Computed values

We ran DFT-r2SCAN on Mg2 Mn1 Np1 O8 [#65] and found that its valence band effective density of states N$_v$ at 300 K is 1.9e+20 cm⁻³, its valence-band separation E$_{v1}$ − E$_{v2}$ within the VBM spin channel is 0.02 eV and its ΔE to VB top of opposite spin is 0.15 eV.
We ran r²SCAN+U+rVV10 on Cl14 Mn3 Rb6 [#143] and found that its valence band effective density of states N$_v$ at 300 K is 2.1e+20 cm⁻³, its valence-band separation E$_{v1}$ − E$_{v2}$ within the VBM spin channel is 0.00 eV and its ΔE to VB top of opposite spin is 0.96 eV.
When Cl6 Pu1 U1 [#148] is calculated with r²SCAN+U, the valence band effective density of states N$_v$ at 300 K is 1.4e+21 cm⁻³ and the valence-band separation E$_{v1}$ − E$_{v2}$ within the VBM spin channel is 0.00 eV.
When O8 Sr2 V3 [#12] is calculated with r²SCAN+U, the valence band effective density of states N$_v$ at 300 K is 7e+20 cm⁻³, the valence-band separation E$_{v1}$ − E$_{v2}$ within the VBM spin channel is 0.01 eV and the ΔE to VB top of opposite spin is 1.61 eV.
When Br8 H2 Mo1 Tl1 [#2] is calculated with r²SCAN+U+rVV10, the valence band effective density of states N$_v$ at 300 K is 6.5e+19 cm⁻³, the valence-band separation E$_{v1}$ − E$_{v2}$ within the VBM spin channel is 0.85 eV and the ΔE to VB top of opposite spin is 0.48 eV.
We ran r²SCAN+U+rVV10 on As1 Cl6 Co1 Tl1 [#149] and found that its valence band effective density of states N$_v$ at 300 K is 2.9e+19 cm⁻³, its valence-band separation E$_{v1}$ − E$_{v2}$ within the VBM spin channel is 0.84 eV and its ΔE to VB top of opposite spin is 0.12 eV.
We ran r²SCAN+U on Mn1 Np1 O5 Pb1 [#2] and found that its valence band effective density of states N$_v$ at 300 K is 3.3e+20 cm⁻³, its valence-band separation E$_{v1}$ − E$_{v2}$ within the VBM spin channel is 0.01 eV and its ΔE to VB top of opposite spin is 1.04 eV.
When GaTa4Te6Se2 [Imm2] is calculated with r²SCAN+rVV10, the valence band effective density of states N$_v$ at 300 K is 1.2e+20 cm⁻³, the valence-band separation E$_{v1}$ − E$_{v2}$ within the VBM spin channel is 0.36 eV and the ΔE to VB top of opposite spin is 0.29 eV.